amorphous Si3N4 film surface with NH2 and NH site densities of 4.3 and 4.3 nm⁻², respectively, inhibitor layer of methanesulfonic acid (bound by MeSO3H + NH2* → CH3SO3* + NH3), 1.16 nm² periodic slab model
functional: HSE06-D3(BJ)//r2SCAN+rVV10
remark: r2SCAN+rVV10 missed its lab check on layers' densities and losses; one patch of a glass that a learned potential made; the slab has a lower form
saturation packing density, limited by available sites or by a loss of over 0.8 eV in energy gain relative to the first molecule: 3.4 molecules per nm²

bare TiN(100), reaction MoO2Br2 → MoO2Br* + Br* at a full inhibitor layer of butanethiol (bound by BuSH → C4H9S* + ½ H2; 5.6 per nm²), 1.78 nm² cell
functional: rev-vdW-DF2//r2SCAN+rVV10
remark: not checked against measurements; other bonds change too; the inhibitors move aside, over an unknown barrier; the reference layer relaxed to a lower form
energy change of reaction from isolated reactants to adsorbed products: -0.71 eV

elementary step CH2NH* + * → CH2N* + H* on Mo5Si3(110) with Si termination
functional: RPBE//rev-vdW-DF2
activation barrier relative to the adsorbed reactant: 1.54 eV
E_TS relative to the gas-phase reactant: 0.16 eV

alpha-Al2O3, hydrogen interstitial defect (H_i), chemical potentials referenced to the elemental phases
functional: rev-vdW-DF2 with HSE06 band edges
remark: not checked against measurements
formation energy (E_F = E_g/2): 1.81 eV
most stable charge state with the Fermi level at midgap: 1 e

low-density amorphous InGaZnO4 (5.24 g/cm³) with an O vacancy, N = 168 atoms, sample 5, E_F − E_CBM = 0, with respect to ½O2
functional: HSE06 (relaxed in HSE06)
remark: a learned potential made the glass; not checked against measurements
E_f at the most stable site (q = 0): 2.49 eV

scandium platinum phosphide (ScPtP) [Pnma], r²SCAN meta-GGA geometry, axes labelled c, a, b from longest to shortest
functional: r2SCAN + Boltzmann transport with a constant mean free path
remark: this method missed its lab check; its Fermi surface is small, so slight doping could change this greatly; the bands' parts of the mean Hall coefficient nearly cancel, so unequal scattering could change even its sign
effective carrier density derived from the magnitude of the averaged Hall coefficient at 295 K: 0.373 ×10²² cm⁻³
Hall mobility per nm of mean free path at 295 K: 1.08 cm²/Vs

tungsten silicide (WSi2), [1-10] step on the (110) surface, C11b structure, unreconstructed, one layer high, from the vicinal (3 3 -2) surface with terraces 11.7 Å wide, second lowest-energy edge termination in PBEsol at midway chemical potentials, whose least coordinated atom is Si with 5 neighbours, stoichiometric, for the Si atom with 5 neighbours within 3.13 Å
functional: GGA-PBEsol
displacement u_⊥ from the bulk lattice site (normal to the vicinal plane, positive outwards): 0.17 Å
average relative bond-length change Δd/d_bulk: -0.1 %

superlattice of alternating rutile TiO2 and SiO2 layers in the (110) orientation, 3 and 1 cation planes in turn, stress-free, space group Pmma
functional: r2SCAN+rVV10
remark: not checked against measurements; functionals give different space groups
average bond length at the Ti sites: 1.934 Å
length of the shortest bond to any titanium atom: 1.910 Å
effective CN of Ti atoms: 6
maximum Ti displacement from the ideal position: 0.10 Å
average bond length at the Si sites: 1.820 Å
length of the shortest bond to any silicon atom: 1.756 Å

SiO2 on (001) silicon (model 4), O atom (bonded to 3 Si at 1.74 to 1.83 Å; 1.8 Å from the defect's centre; 6.1 Å into the amorphous SiO2 from the interface) at a Si dangling bond (backed by three O) (charge +1; 4.3 Å into the amorphous SiO2 from the interface) in a stack
functional: HSE06 ΔSCF
remark: atoms' shifts narrowly missed their lab check; one small model of the interface
O 1s binding energy shift relative to the average inside the defect-free amorphous SiO2: 2.81 eV

wurtzite AlN [P63mc], arsenic interstitial defect (As_i), defects of charge -1 at 1 × 10²⁰ cm⁻³, no scattering by free electrons or holes
functional: HSE06 (partly with r2SCAN force constants) + T-matrix and Boltzmann transport
remark: the same calculation in r2SCAN missed its lab check on dopants that give free carriers; the defect's scattering is probably a little low; rough, as a distortion around the defect is nearly unstable
average inverse phonon lifetime due to defects at 2 THz: 470 ns⁻¹
average inverse phonon lifetime due to defects at 3 THz: 190 ns⁻¹
average inverse phonon lifetime due to defects at 4 THz: 230 ns⁻¹
average inverse phonon lifetime due to defects at 6 THz: 190 ns⁻¹
average inverse phonon lifetime due to defects at 8 THz: 190 ns⁻¹
average inverse phonon lifetime due to defects at 12 THz: 210 ns⁻¹

Al(EtCp)(CH3)2 adsorbed on Al/Ir-terminated IrAl(110)
functional: detailed balance with unit sticking on r2SCAN+rVV10//rev-vdW-DF2
remark: the same calculation in rev-vdW-DF2 missed its lab check on binding energies
log10 of the thermal desorption rate constant k_des in s⁻¹ at 200 °C: -17.9
log10 of the thermal desorption rate constant k_des in s⁻¹ at 300 °C: -11.0
log10 of the thermal desorption rate constant k_des in s⁻¹ at 400 °C: -6.2

N at a subsurface interstitial site of W(110), 1.8 × 10¹⁴ N atoms/cm², most stable position in the 2.15–4.3 Å depth range
functional: BEEF-vdW on rescaled rev-vdW-DF2 geometries
remark: the same calculation in rev-vdW-DF2 missed its lab check on pure metals
E_abs = E(host + N) − E(host) − [E(NH3, gas) − 3/2 E(H2, gas)]: 2.31 eV
ΔE relative to on-surface N: 3.32 eV

Si–Si bond oxidation by H2O2 in the presence of HCl in water (Si(SiH3)2(OH)-SiH3 cluster model of Si), multi-step oxidation pathway, 3 extra explicit waters, 1 mol L⁻¹ pre-associated etchant
functional: PBE0-D3(BJ)/SMD//B3LYP-D4
remark: this method missed its lab check
Gibbs energy of activation at 25 °C taken as the largest increase from the reactants or any preceding minimum: 102.9 kJ mol⁻¹
per-bond log10 TST rate (rate in s⁻¹) for 1 M preassociated etchant at T = 25 °C: -5.2

gas-phase electron-impact dissociative ionization e + Ru(OH)4 → Ru(OH)3⁺ + OH + 2e
functional: r2SCAN-D4//ωB97X-D3(BJ)
remark: not checked against measurements
0 K thermochemical limit for the reaction: 11.14 eV

bcc Mo(110) / one sheet of graphene / CsCl-type NiAl(110) junction, bottom-up order, 19:26:12 commensurate surface cells, strain magnitude ≤ 2.5%, twist of 5° then 8° between successive close-packed rows, sheet zigzag rows taken as its close-packed rows
functional: r2SCAN + Landauer transport
remark: this method missed its lab check on sharp joins of pure metals; an idealized interface
RA product: 11.9 fΩ m²
average electron reflection coefficient, incident from the bottom Mo: 93.1 %
mean electron reflection probability, upper NiAl side: 92.5 %
ballistic Landauer conductance per unit area: 0.07808 ×10¹⁵ S/m²

gas-phase electron-impact dissociative ionization RhCl(NH2) + e⁻ → NH2⁺ + RhCl + 2e⁻
functional: B2GP-PLYP-D3(BJ)//ωB97X-D3(BJ)
remark: not checked against measurements; a ground state's spin is unsure
0 K thermochemical limit for the reaction: 13.53 eV